Calculations on IrCaO3 (I4/mcm, no. 140) with LDA yield a formation energy per atom of -2.08 eV per atom.